Simulation summary

We ran r²SCAN on the (100) face of CaNi4Sb2 (space group I4/mcm, no. 140) (7.6 Å film) and found that its N(E) within ~0.2 eV of EF is 0.773 states/eV per atom.
When RhCu5 (space group P4/mmm) is calculated with r2SCAN+rVV10, the N(E) within ~0.2 eV of EF is 0.631 states/eV per atom.
When the (110) face of TiTaMoRh (space group F-43m, no. 216) (6.6 Å film) is calculated with r2SCAN+SOC, the N(E) within ~0.2 eV of EF is 0.815 states/eV per atom.
When the (110) face of CrZn4 (space group I4/m, no. 87) (4.2 Å film) is calculated with HSE12s, the N(E) within ~0.2 eV of EF is 0.400 states/eV per atom, the near-EF spin polarization is -15.23 % and the max. atomic spin moment ms is 3.983 μ_B.